DFT results

HSE06 on r²SCAN geometries gives an In atom (bonded to 6 O at 2.09 to 2.31 Å) in amorphous In-Zn oxide (In:Zn = 1:1) (defect-free, quenched sample 7) (remark: such values missed their lab check, which had only other elements; a learned potential made the glass) a quadrupole coupling C_Q of ¹¹⁵In of 144 MHz.
LAK on r²SCAN geometries predicts that an In atom (bonded to 5 O; to 6 O without the defect; 2.62 Å from the defect) at interstitial H (charge -1; as a hydroxyl; nearest metals In at 2.6 Å, In at 2.6 Å, In at 2.6 Å, Ga at 2.7 Å and Zn at 2.9 Å) in a-InGaZnO (In:Ga:Zn = 5:1:6) (remark: such values missed their lab check, which had only other elements; a learned potential made the glass; it may ionize in a larger cell; metals trap two of the electrons, and in HSE06 such forms are almost never as stable as charge +1; includes a lasting rearrangement of the glass) has a quadrupole coupling C_Q of ¹¹⁵In of -212 MHz.
HSE06 on r²SCAN geometries predicts that an In atom (bonded to 5 O; 2.68 Å from the defect) at an O vacancy (charge 0; the missing O was bonded to 4 In; nearest metals In at 1.8 Å, In at 2.0 Å, In at 2.4 Å, In at 2.7 Å and In at 3.6 Å) in a-InGaZnO (In:Ga:Zn = 4:1:1) (remark: such values missed their lab check, which had only other elements; a learned potential made the glass; it may ionize in a larger cell) has a quadrupole coupling C_Q of ¹¹⁵In of 332 MHz.
r²SCAN predicts that an In atom (bonded to 5 O; 3.64 Å from the defect) at interstitial H (charge -1; as a hydroxyl; nearest metals In at 2.4 Å, In at 2.5 Å, Zn at 2.6 Å, In at 2.7 Å and In at 2.8 Å) in amorphous InZnO_x (In/Zn = 2/1) (remark: such values missed their lab check, which had only other elements; a learned potential made the glass; it may ionize in a larger cell; metals trap two of the electrons, and in HSE06 such forms are almost never as stable as charge +1; includes a lasting rearrangement of the glass; the sign means little, as η is near 1) has a quadrupole coupling C_Q of ¹¹⁵In of 111 MHz and a field-gradient asymmetry η of 0.99.